{"compound": "NbMoN", "space_group": "#31", "method": "PET-OMAD-S (machine-learned potential)", "heat of formation [eV atom⁻¹]": -0.78}
{"compound": "CaAgF4", "space_group": "I4/mcm", "method": "vdW-DF-cx", "remark": "doubtful: it includes the strain energy of another functional's geometry", "heat of formation [eV atom⁻¹]": -2.58}